crystal & case & theory & Bader charge of the reacting W atom at the transition state [e] & Bader charge of the reacting C atom at the transition state [e] & Bader charge of the reacting H atom at the transition state [e] \\
\hline
pristine W(110) & reaction HfCp(NMe2)3 → C11H22HfN3* + H* (by C-H scission; HfCp(NMe2)3 = (cyclopentadienyl)tris(dimethylamido)hafnium) at a full inhibitor layer of trimethoxy(phenyl)silane (bound by SiPh(OMe)3 → SiC9H13O3* + ½ H2; 1.3 per nm²), 1.48 nm² supercell & r2SCAN+rVV10 & 0.22 & 0.23 & -0.24 \\